Relaxed structures from a DFT study of W on Al's site at the 1/2⟨110⟩ 60° dislocation in Al (Fm-3m)

They can include metastable forms and reference structures, such as a clean host or a free molecule. Learned potentials proposed many of the starting structures, and made any amorphous part.

The defect in the dipole's cell (Al629W), relaxed in PBEsol with the first 429 atoms held:
630
Lattice="43.3893 0 -0.7098 1.2841 27.7781 0.7352 0 0 8.5178" pbc="T T T"
Al 25.912 0.876 -0.267
Al 20.826 1.059 -0.305
Al 22.583 3.271 -0.233
Al 24.313 5.518 -0.17
Al 21.109 7.94 -0.125
Al 22.811 10.21 -0.08
Al 24.48 12.485 -0.044
Al 26.127 14.764 -0.018
Al 29.335 19.42 0.063
Al 27.115 21.808 0.186
Al 3.698 10.674 0.251
Al 32.484 21.824 0.323
Al 28.861 24.051 0.342
Al 23.665 24.211 0.286
Al 25.457 26.413 0.371
Al 30.59 26.328 0.469
Al 34.118 24.101 0.629
Al 2.873 1.386 0.794
Al 4.491 3.717 0.83
Al 37.713 21.954 0.808
Al 39.265 24.295 0.781
Al 44.328 24.488 0.819
Al 41.233 19.77 0.943
Al 42.745 22.14 0.854
Al 8.019 1.49 0.991
Al 23.372 0.953 1.127
Al 18.273 1.177 1.109
Al 13.153 1.408 1.09
Al 9.747 3.768 1.118
Al 6.125 5.994 1.135
Al 36.403 19.545 1.119
Al 25.104 3.194 1.203
Al 20.053 3.373 1.179
Al 14.944 3.61 1.175
Al 21.814 5.596 1.242
Al 16.768 5.804 1.251
Al 11.492 6.012 1.274
Al 23.559 7.853 1.292
Al 18.676 8.045 1.302
Al 13.914 8.303 1.338
Al 9.278 8.399 1.398
Al 20.391 10.314 1.353
Al 15.6 10.571 1.396
Al 22.07 12.585 1.393
Al 17.28 12.84 1.433
Al 23.725 14.857 1.426
Al 31.666 19.453 1.421
Al 10.841 10.766 1.463
Al 12.485 13.056 1.479
Al 18.94 15.113 1.468
Al 14.131 15.335 1.505
Al 9.285 15.421 1.545
Al 25.39 17.122 1.455
Al 20.624 17.385 1.509
Al 15.8 17.611 1.541
Al 27.021 19.411 1.516
Al 2.543 26.828 1.519
Al 4.59 8.361 1.597
Al 6.091 10.733 1.584
Al 7.673 13.087 1.55
Al 4.438 15.35 1.617
Al 1.169 17.57 1.647
Al 6.042 17.709 1.586
Al 10.927 17.733 1.557
Al 22.338 19.655 1.564
Al 2.744 19.945 1.594
Al 17.502 19.881 1.586
Al 12.593 20.028 1.586
Al 7.667 20.05 1.58
Al 29.827 21.796 1.633
Al 24.432 21.901 1.617
Al 19.306 22.127 1.638
Al 4.342 22.299 1.57
Al 14.298 22.302 1.631
Al 9.317 22.37 1.6
Al 5.97 24.639 1.578
Al 7.621 26.969 1.622
Al 2.851 12.971 1.67
Al 26.252 24.1 1.717
Al 21.102 24.333 1.704
Al 16.026 24.549 1.694
Al 10.992 24.67 1.651
Al 12.698 26.944 1.728
Al 28.019 26.343 1.823
Al 22.895 26.523 1.777
Al 17.784 26.762 1.766
Al 31.489 24.067 1.857
Al 35.144 21.873 2.079
Al 36.709 24.197 2.152
Al 41.802 24.394 2.223
Al 5.437 1.463 2.298
Al 43.678 19.864 2.326
Al 40.24 22.048 2.268
Al 7.12 3.751 2.441
Al 42.132 17.473 2.403
Al 38.805 19.665 2.425
Al 20.826 1.059 2.534
Al 15.714 1.298 2.523
Al 10.59 1.477 2.476
Al 25.912 0.876 2.572
Al 22.583 3.271 2.606
Al 17.508 3.488 2.596
Al 12.357 3.721 2.583
Al 24.312 5.518 2.669
Al 19.304 5.694 2.663
Al 14.176 5.92 2.684
Al 8.78 6.023 2.666
Al 21.109 7.94 2.714
Al 16.274 8.166 2.736
Al 34.022 19.457 2.706
Al 11.592 8.408 2.785
Al 22.811 10.21 2.76
Al 17.988 10.436 2.791
Al 13.221 10.698 2.846
Al 24.48 12.485 2.796
Al 19.672 12.708 2.832
Al 26.127 14.764 2.822
Al 27.771 17.053 2.838
Al 6.946 8.365 2.88
Al 8.466 10.761 2.934
Al 14.886 12.964 2.875
Al 10.078 13.096 2.929
Al 21.332 14.981 2.868
Al 16.541 15.235 2.907
Al 11.711 15.399 2.942
Al 23.012 17.25 2.905
Al 18.22 17.507 2.947
Al 29.335 19.42 2.902
Al 5.264 13.044 3.023
Al 6.861 15.402 2.995
Al 3.602 17.651 3.031
Al 8.484 17.739 2.988
Al 13.367 17.689 2.969
Al 24.698 19.518 2.963
Al 19.935 19.776 2.998
Al 5.204 20.01 3.003
Al 15.051 19.967 3.008
Al 10.131 20.057 3.002
Al 27.115 21.808 3.026
Al 1.852 22.226 2.984
Al 6.83 22.35 3.002
Al 11.806 22.353 3.037
Al 3.457 24.572 2.968
Al 8.481 24.676 3.034
Al 5.082 26.911 2.983
Al 3.698 10.674 3.091
Al 2.017 15.271 3.087
Al 21.842 22.017 3.05
Al 16.796 22.224 3.058
Al 23.665 24.211 3.125
Al 18.557 24.448 3.121
Al 13.506 24.626 3.097
Al 10.161 26.978 3.105
Al 32.484 21.824 3.162
Al 28.861 24.051 3.181
Al 25.457 26.413 3.21
Al 20.337 26.644 3.191
Al 15.237 26.868 3.173
Al 30.59 26.328 3.308
Al 34.118 24.101 3.468
Al 2.873 1.386 3.633
Al 37.713 21.954 3.647
Al 39.265 24.295 3.62
Al 4.491 3.717 3.669
Al 42.745 22.14 3.694
Al 44.328 24.488 3.658
Al 8.019 1.49 3.83
Al 41.233 19.77 3.782
Al 18.273 1.177 3.948
Al 13.153 1.408 3.929
Al 23.372 0.953 3.966
Al 25.104 3.194 4.042
Al 20.053 3.373 4.018
Al 14.944 3.61 4.014
Al 9.747 3.768 3.958
Al 6.125 5.994 3.974
Al 36.403 19.545 3.958
Al 21.814 5.596 4.082
Al 16.768 5.804 4.09
Al 11.492 6.012 4.114
Al 23.559 7.853 4.131
Al 18.676 8.045 4.142
Al 13.914 8.303 4.177
Al 9.278 8.399 4.238
Al 20.391 10.314 4.192
Al 15.6 10.571 4.235
Al 22.07 12.585 4.233
Al 10.841 10.766 4.302
Al 17.28 12.84 4.272
Al 12.485 13.056 4.318
Al 23.725 14.857 4.265
Al 18.94 15.113 4.308
Al 14.131 15.335 4.344
Al 25.39 17.122 4.294
Al 20.624 17.385 4.349
Al 31.666 19.453 4.26
Al 4.59 8.361 4.436
Al 6.091 10.733 4.423
Al 7.673 13.087 4.389
Al 9.285 15.421 4.384
Al 15.8 17.611 4.38
Al 6.042 17.709 4.425
Al 10.927 17.733 4.397
Al 27.021 19.411 4.355
Al 22.338 19.655 4.403
Al 2.744 19.945 4.433
Al 17.502 19.881 4.426
Al 12.593 20.028 4.425
Al 7.667 20.05 4.419
Al 4.342 22.299 4.409
Al 9.317 22.37 4.44
Al 5.97 24.639 4.417
Al 2.543 26.828 4.358
Al 2.851 12.971 4.509
Al 4.438 15.35 4.456
Al 1.169 17.57 4.487
Al 29.827 21.796 4.472
Al 24.432 21.901 4.456
Al 19.306 22.127 4.477
Al 14.298 22.302 4.47
Al 21.102 24.333 4.543
Al 16.026 24.549 4.533
Al 10.992 24.67 4.49
Al 7.621 26.969 4.461
Al 26.252 24.1 4.556
Al 22.895 26.523 4.617
Al 17.784 26.762 4.605
Al 12.698 26.944 4.567
Al 31.489 24.067 4.696
Al 28.019 26.343 4.662
Al 35.144 21.873 4.918
Al 36.709 24.197 4.991
Al 5.437 1.463 5.137
Al 40.24 22.048 5.107
Al 41.802 24.394 5.062
Al 42.132 17.473 5.243
Al 43.678 19.864 5.165
Al 10.59 1.477 5.316
Al 7.12 3.751 5.281
Al 38.805 19.665 5.265
Al 25.912 0.876 5.411
Al 20.826 1.059 5.374
Al 15.714 1.298 5.362
Al 22.583 3.271 5.445
Al 17.508 3.488 5.436
Al 12.357 3.721 5.422
Al 24.312 5.518 5.508
Al 19.304 5.694 5.502
Al 14.176 5.92 5.523
Al 8.78 6.023 5.506
Al 34.022 19.457 5.545
Al 21.109 7.94 5.553
Al 16.274 8.166 5.576
Al 11.592 8.408 5.624
Al 22.811 10.21 5.599
Al 17.988 10.436 5.63
Al 24.48 12.485 5.635
Al 6.946 8.365 5.72
Al 13.221 10.698 5.685
Al 19.672 12.708 5.671
Al 14.886 12.964 5.714
Al 26.127 14.764 5.661
Al 21.332 14.981 5.707
Al 16.541 15.235 5.746
Al 27.771 17.053 5.677
Al 23.012 17.25 5.744
Al 29.335 19.42 5.742
Al 8.466 10.761 5.773
Al 10.078 13.096 5.768
Al 6.861 15.402 5.835
Al 11.711 15.399 5.781
Al 18.22 17.507 5.787
Al 8.484 17.739 5.827
Al 13.367 17.689 5.809
Al 24.698 19.518 5.802
Al 19.935 19.776 5.837
Al 5.204 20.01 5.842
Al 15.051 19.967 5.847
Al 10.131 20.057 5.841
Al 1.852 22.226 5.823
Al 6.83 22.35 5.841
Al 3.457 24.572 5.807
Al 5.082 26.911 5.823
Al 3.698 10.674 5.93
Al 5.264 13.044 5.863
Al 2.017 15.271 5.926
Al 3.602 17.651 5.871
Al 27.115 21.808 5.865
Al 21.842 22.017 5.889
Al 16.796 22.224 5.897
Al 11.806 22.353 5.877
Al 13.506 24.626 5.936
Al 8.481 24.676 5.873
Al 10.161 26.978 5.945
Al 32.484 21.824 6.002
Al 28.861 24.051 6.02
Al 23.665 24.211 5.965
Al 18.557 24.448 5.96
Al 25.457 26.413 6.049
Al 20.337 26.644 6.031
Al 15.237 26.868 6.012
Al 30.59 26.328 6.147
Al 34.118 24.101 6.307
Al 2.873 1.386 6.472
Al 4.491 3.717 6.508
Al 37.713 21.954 6.486
Al 42.745 22.14 6.533
Al 39.265 24.295 6.459
Al 44.328 24.488 6.497
Al 41.233 19.77 6.622
Al 8.019 1.49 6.669
Al 23.372 0.953 6.806
Al 18.273 1.177 6.787
Al 13.153 1.408 6.769
Al 9.747 3.768 6.797
Al 6.125 5.994 6.814
Al 36.403 19.545 6.797
Al 25.104 3.194 6.882
Al 20.053 3.373 6.858
Al 14.944 3.61 6.853
Al 21.814 5.596 6.921
Al 16.768 5.804 6.929
Al 11.493 6.012 6.953
Al 23.559 7.853 6.971
Al 18.676 8.045 6.981
Al 13.914 8.303 7.016
Al 20.391 10.314 7.032
Al 9.278 8.399 7.077
Al 15.6 10.571 7.074
Al 10.841 10.766 7.142
Al 22.07 12.585 7.072
Al 17.28 12.84 7.112
Al 23.725 14.857 7.105
Al 18.94 15.113 7.147
Al 25.39 17.122 7.134
Al 31.666 19.453 7.1
Al 7.673 13.087 7.228
Al 12.485 13.056 7.157
Al 14.131 15.335 7.183
Al 9.285 15.421 7.223
Al 20.624 17.385 7.188
Al 15.8 17.611 7.219
Al 10.927 17.733 7.236
Al 27.021 19.411 7.194
Al 22.338 19.655 7.243
Al 4.342 22.299 7.248
Al 2.543 26.828 7.197
Al 4.59 8.361 7.275
Al 6.091 10.733 7.262
Al 2.851 12.971 7.348
Al 4.438 15.35 7.295
Al 1.169 17.57 7.326
Al 6.042 17.709 7.265
Al 2.744 19.945 7.273
Al 17.502 19.881 7.265
Al 12.593 20.028 7.264
Al 7.667 20.05 7.258
Al 29.827 21.796 7.312
Al 24.432 21.901 7.295
Al 19.306 22.127 7.316
Al 14.298 22.302 7.31
Al 9.317 22.37 7.279
Al 5.97 24.639 7.256
Al 10.992 24.67 7.33
Al 7.621 26.969 7.301
Al 26.252 24.1 7.396
Al 21.102 24.333 7.382
Al 16.026 24.549 7.372
Al 17.784 26.762 7.445
Al 12.698 26.944 7.406
Al 31.489 24.067 7.536
Al 28.019 26.343 7.502
Al 22.895 26.523 7.456
Al 35.144 21.873 7.758
Al 36.709 24.197 7.831
Al 40.24 22.048 7.947
Al 41.802 24.394 7.901
Al 5.437 1.463 7.977
Al 43.678 19.864 8.005
Al 7.12 3.751 8.12
Al 42.132 17.473 8.082
Al 38.805 19.665 8.104
Al 15.714 1.298 8.202
Al 10.59 1.477 8.155
Al 17.508 3.488 8.275
Al 12.357 3.721 8.262
Al 19.304 5.694 8.341
Al 8.78 6.023 8.345
Al 14.176 5.92 8.362
Al 16.274 8.166 8.415
Al 34.022 19.457 8.385
Al 11.592 8.408 8.464
Al 17.988 10.436 8.47
Al 13.221 10.698 8.524
Al 19.672 12.708 8.511
Al 21.332 14.981 8.546
Al 27.771 17.053 8.516
Al 6.946 8.365 8.559
Al 8.466 10.761 8.613
Al 14.886 12.964 8.553
Al 10.078 13.096 8.607
Al 16.541 15.235 8.586
Al 11.711 15.399 8.621
Al 23.012 17.25 8.583
Al 18.22 17.507 8.626
Al 13.367 17.689 8.648
Al 24.698 19.518 8.641
Al 3.457 24.572 8.647
Al 5.264 13.044 8.702
Al 6.861 15.402 8.674
Al 3.602 17.651 8.71
Al 8.484 17.739 8.667
Al 19.935 19.776 8.677
Al 5.204 20.01 8.681
Al 15.051 19.967 8.687
Al 10.131 20.057 8.68
Al 21.842 22.017 8.728
Al 1.852 22.226 8.663
Al 16.796 22.224 8.737
Al 6.83 22.35 8.681
Al 11.806 22.353 8.716
Al 8.481 24.676 8.713
Al 5.082 26.911 8.662
Al 2.017 15.271 8.766
Al 18.557 24.448 8.8
Al 13.506 24.626 8.776
Al 10.161 26.978 8.784
Al 20.337 26.644 8.87
Al 15.237 26.868 8.852
Al 42.276 10.448 -0.294
Al 39.015 12.656 -0.257
Al 30.988 0.85 -0.167
Al 27.616 3.151 -0.191
Al 35.868 7.873 -0.201
Al 40.751 8.042 -0.191
Al 37.459 10.271 -0.162
Al 34.176 12.452 -0.157
Al 36.07 0.992 -0.065
Al 32.63 3.169 -0.125
Al 37.665 3.343 -0.07
Al 29.296 5.453 -0.146
Al 34.247 5.493 -0.098
Al 39.213 5.697 -0.112
Al 26.022 7.793 -0.126
Al 30.958 7.775 -0.124
Al 27.688 10.085 -0.094
Al 32.601 10.086 -0.137
Al 29.326 12.398 -0.083
Al 30.943 14.729 -0.086
Al 41.15 1.19 0
Al 42.73 3.522 -0.03
Al 2.206 8.271 0.343
Al 0.892 5.865 0.654
Al 35.74 26.431 0.666
Al 40.842 26.634 0.753
Al 42.991 15.171 1.012
Al 39.717 17.364 1.043
Al 41.422 12.753 1.099
Al 38.167 14.947 1.148
Al 28.449 0.843 1.195
Al 43.184 8.149 1.167
Al 39.878 10.352 1.196
Al 36.596 12.559 1.221
Al 34.916 17.136 1.21
Al 33.528 0.905 1.313
Al 30.128 3.147 1.265
Al 35.144 3.229 1.324
Al 26.812 5.469 1.262
Al 31.768 5.463 1.291
Al 36.714 5.621 1.305
Al 41.743 5.769 1.324
Al 28.493 7.765 1.296
Al 33.452 7.787 1.29
Al 38.275 7.973 1.266
Al 25.244 10.132 1.331
Al 30.142 10.08 1.31
Al 35.044 10.132 1.269
Al 31.757 12.404 1.304
Al 33.352 14.761 1.278
Al 38.603 1.096 1.389
Al 40.184 3.436 1.369
Al 26.901 12.42 1.358
Al 28.535 14.723 1.372
Al 30.146 17.057 1.367
Al 1.293 10.567 1.763
Al 33.174 26.357 2.001
Al 1.901 3.621 2.147
Al 38.293 26.533 2.14
Al 0.315 1.289 2.16
Al 3.463 5.945 2.217
Al 43.392 26.732 2.199
Al 43.831 12.868 2.448
Al 40.579 15.061 2.5
Al 37.312 17.248 2.539
Al 27.616 3.151 2.648
Al 40.753 8.042 2.648
Al 37.458 10.272 2.638
Al 42.282 10.449 2.554
Al 39.015 12.657 2.588
Al 35.758 14.843 2.639
Al 30.987 0.851 2.679
Al 32.627 3.168 2.718
Al 29.297 5.453 2.701
Al 34.246 5.492 2.702
Al 39.219 5.698 2.741
Al 26.022 7.793 2.713
Al 30.957 7.774 2.717
Al 27.688 10.084 2.739
Al 32.6 10.088 2.719
Al 34.175 12.453 2.687
Al 30.944 14.73 2.747
Al 32.524 17.081 2.716
Al 36.07 0.996 2.782
Al 41.147 1.189 2.832
Al 37.665 3.345 2.77
Al 42.731 3.523 2.807
Al 35.866 7.865 2.763
Al 29.325 12.4 2.754
Al 2.206 8.271 3.183
Al 0.889 5.867 3.486
Al 35.741 26.432 3.506
Al 40.841 26.632 3.594
Al 41.422 12.748 3.941
Al 42.989 15.166 3.855
Al 39.715 17.359 3.886
Al 28.452 0.847 4.035
Al 43.186 8.154 4.007
Al 39.835 10.325 4.037
Al 38.163 14.946 3.989
Al 30.129 3.154 4.107
Al 26.807 5.467 4.104
Al 31.821 5.487 4.135
Al 28.491 7.762 4.139
Al 38.27 7.944 4.132
Al 30.119 10.09 4.146
Al 35.021 10.112 4.138
Al 31.739 12.422 4.14
Al 36.59 12.502 4.065
Al 33.353 14.767 4.118
Al 34.915 17.14 4.053
Al 33.537 0.912 4.157
Al 38.599 1.095 4.23
Al 35.153 3.28 4.165
Al 40.208 3.417 4.202
Al 36.745 5.633 4.175
Al 41.766 5.764 4.159
Al 33.462 7.816 4.159
Al 25.245 10.131 4.17
Al 26.9 12.419 4.197
Al 28.534 14.725 4.21
Al 30.147 17.058 4.205
Al 1.296 10.569 4.606
Al 33.179 26.36 4.839
Al 0.313 1.286 4.998
Al 1.898 3.622 4.985
Al 38.294 26.534 4.981
Al 43.388 26.734 5.037
Al 3.464 5.944 5.056
Al 43.831 12.864 5.289
Al 40.576 15.053 5.338
Al 42.257 10.439 5.388
Al 39.007 12.642 5.422
Al 37.309 17.247 5.38
Al 30.994 0.857 5.515
Al 27.617 3.156 5.488
Al 29.326 5.464 5.538
W 35.875 7.866 5.537
Al 40.737 8.032 5.486
Al 37.406 10.185 5.5
Al 34.17 12.43 5.522
Al 35.759 14.813 5.473
Al 36.07 1.019 5.618
Al 32.643 3.187 5.555
Al 37.672 3.361 5.61
Al 42.745 3.515 5.647
Al 34.316 5.572 5.56
Al 39.3 5.648 5.576
Al 26.018 7.794 5.553
Al 30.981 7.789 5.557
Al 27.688 10.086 5.582
Al 32.529 10.139 5.553
Al 29.314 12.406 5.595
Al 30.942 14.729 5.589
Al 32.521 17.086 5.556
Al 41.149 1.189 5.675
Al 2.208 8.271 6.022
Al 0.89 5.868 6.327
Al 35.744 26.435 6.344
Al 40.842 26.632 6.432
Al 42.989 15.167 6.692
Al 39.714 17.36 6.723
Al 43.183 8.154 6.843
Al 41.421 12.747 6.775
Al 38.162 14.945 6.823
Al 28.452 0.848 6.873
Al 30.131 3.154 6.939
Al 26.808 5.466 6.938
Al 33.466 7.815 6.939
Al 38.273 7.946 6.917
Al 35.023 10.115 6.916
Al 39.833 10.328 6.871
Al 36.592 12.503 6.895
Al 34.916 17.139 6.887
Al 33.537 0.912 6.988
Al 35.156 3.281 7
Al 31.823 5.49 6.968
Al 36.739 5.639 6.955
Al 41.766 5.763 7.006
Al 28.491 7.761 6.974
Al 25.245 10.131 7.01
Al 30.12 10.088 6.994
Al 26.9 12.42 7.038
Al 31.74 12.422 6.987
Al 33.354 14.767 6.954
Al 30.147 17.057 7.046
Al 38.601 1.094 7.067
Al 40.204 3.421 7.053
Al 28.535 14.724 7.051
Al 1.293 10.569 7.439
Al 33.177 26.359 7.677
Al 0.314 1.288 7.84
Al 1.898 3.623 7.826
Al 38.293 26.532 7.814
Al 3.465 5.944 7.896
Al 43.388 26.732 7.877
Al 43.831 12.867 8.127
Al 40.578 15.058 8.174
Al 37.312 17.249 8.219
Al 35.759 14.842 8.307
Al 32.524 17.082 8.394

The defect in the perfect supercell (Al242W), relaxed in PBEsol with the first 39 atoms held:
243
Lattice="22.1298 0 1.4196 12.2943 20.8642 1.4196 0 0 8.5178" pbc="T T T"
Al 7.377 6.955 1.42
Al 9.016 9.273 1.42
Al 8.196 4.637 2.839
Al 9.836 6.955 2.839
Al 6.557 9.273 2.839
Al 11.475 9.273 2.839
Al 26.228 9.273 2.839
Al 18.032 11.591 2.839
Al 22.949 11.591 2.839
Al 19.671 13.91 2.839
Al 21.31 16.228 2.839
Al 7.377 6.955 4.259
Al 9.016 9.273 4.259
Al 20.491 11.591 4.259
Al 22.13 13.91 4.259
Al 8.196 4.637 5.679
Al 9.836 6.955 5.679
Al 6.557 9.273 5.679
Al 11.475 9.273 5.679
Al 26.228 9.273 5.679
Al 18.032 11.591 5.679
Al 22.949 11.591 5.679
Al 19.671 13.91 5.679
Al 21.31 16.228 5.679
Al 7.377 6.955 7.098
Al 9.016 9.273 7.098
Al 20.491 11.591 7.098
Al 22.13 13.91 7.098
Al 8.196 4.637 8.518
Al 9.836 6.955 8.518
Al 6.557 9.273 8.518
Al 11.475 9.273 8.518
Al 26.228 9.273 8.518
Al 18.032 11.591 8.518
Al 22.949 11.591 8.518
Al 19.671 13.91 8.518
Al 21.31 16.228 8.518
Al 20.491 11.591 9.937
Al 22.13 13.91 9.937
Al 2.439 0.005 1.42
Al 7.373 0.002 1.42
Al 4.09 2.325 1.417
Al 9.015 2.317 1.421
Al 13.927 2.323 1.421
Al 18.876 2.263 1.397
Al 5.734 4.637 1.421
Al 10.654 4.634 1.419
Al 15.567 4.64 1.424
Al 17.222 6.943 1.417
Al 12.297 6.956 1.42
Al 13.936 9.274 1.419
Al 10.647 11.598 1.419
Al 15.57 11.591 1.42
Al 12.283 13.922 1.418
Al 13.939 16.226 1.425
Al 4.902 0.006 2.84
Al 9.841 0 2.839
Al 19.674 0.002 2.778
Al 1.647 2.339 2.84
Al 6.549 2.323 2.84
Al 11.48 2.314 2.842
Al 16.433 2.292 2.834
Al 3.278 4.642 2.841
Al 13.118 4.636 2.841
Al 18.04 4.615 2.841
Al 22.962 4.649 2.837
Al 19.677 6.946 2.836
Al 4.917 6.957 2.839
Al 14.759 6.95 2.842
Al 24.591 6.957 2.837
Al 16.396 9.27 2.839
Al 21.315 9.272 2.84
Al 8.192 11.593 2.841
Al 13.109 11.595 2.84
Al 27.867 11.592 2.836
Al 9.831 13.92 2.834
Al 14.748 13.915 2.844
Al 24.594 13.91 2.838
Al 29.509 13.913 2.834
Al 11.465 16.248 2.841
Al 16.389 16.232 2.84
Al 26.232 16.233 2.835
Al 31.14 16.269 2.838
Al 22.954 18.545 2.837
Al 13.074 18.575 2.835
Al 18.026 18.552 2.841
Al 27.907 18.553 2.837
Al 32.762 18.602 2.818
Al 24.601 20.858 2.835
Al 29.566 20.859 2.811
Al 21.335 2.349 2.862
Al 2.438 0.007 4.262
Al 7.371 0 4.26
Al 22.077 0.031 4.259
Al 4.088 2.324 4.266
Al 9.011 2.32 4.26
Al 13.955 2.317 4.258
Al 18.899 2.28 4.259
Al 5.734 4.641 4.259
Al 10.659 4.633 4.261
Al 15.584 4.62 4.258
Al 20.5 4.649 4.259
Al 17.222 6.937 4.259
Al 12.294 6.951 4.259
Al 22.132 6.956 4.261
Al 13.934 9.272 4.259
Al 18.856 9.265 4.259
Al 23.775 9.275 4.257
Al 10.65 11.598 4.259
Al 15.573 11.592 4.259
Al 25.406 11.59 4.259
Al 12.285 13.927 4.259
Al 17.213 13.913 4.259
Al 27.044 13.906 4.253
Al 13.922 16.245 4.259
Al 18.848 16.232 4.257
Al 23.772 16.224 4.259
Al 28.675 16.216 4.254
Al 15.551 18.548 4.259
Al 20.495 18.545 4.258
Al 25.418 18.541 4.253
Al 30.301 18.517 4.28
Al 27.068 20.858 4.256
Al 4.905 0.006 5.683
Al 9.838 -0.002 5.678
Al 1.599 2.311 5.681
Al 6.552 2.32 5.681
Al 11.481 2.313 5.677
Al 16.432 2.289 5.682
Al 21.335 2.347 5.657
Al 3.274 4.632 5.683
Al 13.117 4.632 5.678
Al 18.041 4.616 5.677
Al 22.961 4.648 5.684
Al 14.759 6.949 5.674
Al 19.676 6.944 5.684
Al 4.912 6.954 5.679
Al 24.592 6.957 5.684
Al 16.398 9.269 5.678
Al 21.314 9.271 5.677
Al 8.191 11.592 5.678
Al 13.11 11.595 5.679
Al 27.86 11.588 5.68
Al 9.829 13.918 5.682
Al 14.747 13.914 5.676
Al 24.59 13.909 5.678
Al 29.504 13.908 5.677
Al 11.467 16.249 5.677
Al 16.388 16.229 5.677
Al 26.229 16.223 5.677
Al 31.136 16.215 5.678
Al 22.957 18.542 5.678
Al 27.86 18.526 5.678
Al 13.074 18.572 5.684
Al 18.026 18.551 5.676
Al 32.737 18.584 5.678
Al 29.56 20.833 5.677
Al 24.605 20.859 5.678
Al 7.376 0.002 7.098
Al 22.07 0.005 7.126
Al 4.065 2.309 7.098
Al 9.019 2.317 7.098
Al 13.929 2.322 7.095
Al 18.874 2.262 7.119
Al 5.734 4.631 7.1
Al 10.654 4.633 7.097
Al 15.568 4.638 7.093
Al 20.496 4.595 7.1
Al 17.223 6.942 7.1
Al 12.296 6.955 7.097
Al 22.128 6.951 7.104
Al 13.937 9.273 7.098
Al 18.86 9.266 7.099
Al 23.768 9.272 7.101
Al 10.649 11.595 7.1
Al 15.57 11.59 7.099
Al 25.406 11.594 7.097
Al 12.285 13.921 7.101
Al 17.21 13.908 7.098
Al 27.046 13.908 7.101
Al 13.94 16.224 7.094
Al 18.853 16.231 7.099
Al 23.772 16.228 7.097
Al 28.674 16.215 7.1
Al 15.58 18.541 7.096
Al 20.491 18.548 7.097
Al 25.417 18.54 7.101
Al 30.302 18.516 7.075
Al 27.067 20.859 7.098
Al 31.963 20.862 7.159
Al 4.904 0.005 8.517
Al 9.835 -0.001 8.518
Al 14.792 0.009 8.515
W 19.671 0 8.517
Al 1.601 2.308 8.519
Al 6.554 2.319 8.516
Al 11.478 2.314 8.518
Al 16.353 2.338 8.517
Al 21.273 2.264 8.519
Al 3.273 4.631 8.516
Al 13.102 4.642 8.516
Al 18.032 4.595 8.518
Al 22.95 4.633 8.52
Al 14.761 6.949 8.517
Al 19.677 6.921 8.517
Al 4.912 6.952 8.519
Al 24.585 6.952 8.52
Al 16.396 9.27 8.517
Al 21.308 9.268 8.519
Al 8.198 11.595 8.516
Al 13.111 11.594 8.518
Al 27.868 11.595 8.518
Al 9.829 13.943 8.518
Al 14.746 13.915 8.519
Al 24.594 13.914 8.517
Al 29.509 13.915 8.52
Al 16.405 16.222 8.52
Al 26.234 16.233 8.52
Al 11.475 16.269 8.518
Al 31.138 16.268 8.516
Al 13.153 18.526 8.518
Al 22.952 18.545 8.52
Al 18.028 18.551 8.517
Al 27.906 18.556 8.517
Al 32.761 18.601 8.54
Al 14.715 20.855 8.52
Al 24.602 20.859 8.519
Al 29.564 20.858 8.545
Al 22.073 0.006 9.91
Al 20.498 4.596 9.939
Al 22.128 6.949 9.935
Al 18.858 9.269 9.935
Al 23.769 9.27 9.937
Al 25.409 11.592 9.934
Al 17.211 13.909 9.939
Al 27.052 13.913 9.935
Al 18.852 16.232 9.938
Al 23.772 16.234 9.936
Al 28.686 16.232 9.936
Al 15.578 18.542 9.941
Al 20.487 18.548 9.937
Al 25.441 18.556 9.938
Al 30.364 18.6 9.936
